Task: estimate the r²SCAN result for Ga2Ti7O6 in C2/m.
Answer: r2SCAN London penetration depth λL in the clean limit, including any SOC correction 120 nm, coherence length ξ of the defect-free superconductor from r2SCAN, with any correction for spin-orbit interaction 791 nm, r2SCAN λ⟨ω²⟩ with spin-orbit correction where applied 454 meV² and ω_log 26.9 meV

Task: estimate the r²SCAN result for barium tritelluride (BaTe3) in P-421m.
Answer: electron effective mass in the lightest direction 0.48 m0, maximum directional electron effective mass 1.83 m0, vertical energy gap from the conduction band edge to the next band up 0.41 eV, smallest splitting between the lowest and next conduction bands near the conduction band minimum 0.31 eV, abs(Ec↑ − Ec↓) 0.00 eV and lowest hole effective mass in any crystal direction 1.42 m0